{"formula": "Pca2_1 HfO2 (010) slab in vacuum (6 cation layers)", "case": "polar axis along c, 3 H2O adsorbed on each surface per 26 Å² cell", "xc": "one-shot HSE06 on r2SCAN+rVV10 orbitals and geometries", "remark": "not checked against measurements; some molecules are loosely bound and turn easily; sensitive to the arrangement of H; the k-mesh can miss a band edge", "ionisation energy I measured to the upper of the slab's two vacuum levels [eV]": 7.28, "ionization energy (IE) on the side with the lower vacuum energy [eV]": 7.24, "EEA on the high-vacuum-level side of the film [eV]": 0.97, "electron affinity (EA) on the lower-vacuum-level side [eV]": 0.93, "calculated electronic band gap (counting any surface states) [eV]": 6.31}
{"formula": "a free-standing (011) film of 3 cation layers cut from monoclinic (P21/c) Hf0.5Zr0.5O2", "case": "Hf and Zr in alternate planes, bare", "xc": "one-shot HSE06 on r2SCAN+rVV10 orbitals and geometries", "remark": "this method missed its lab check; the k-mesh can miss a band edge", "IE from the bulk valence band edge (higher-E_vac face) [eV]": 7.92, "ionization energy (IE) from the bulk VBM to the lower of the two faces' vacuum levels [eV]": 7.17}
{"formula": "Pca2_1 ZrO2 (111) slab in vacuum (6 cation layers)", "case": "polar axis along c, clean surfaces", "xc": "r2SCAN+rVV10", "remark": "the same calculation in HSE06 missed its lab check; the k-mesh can miss a band edge", "bulk-referenced ionization potential of the positively polarized surface [eV]": 6.52, "ionization energy from the bulk VBM at the negative polar surface [eV]": 8.35}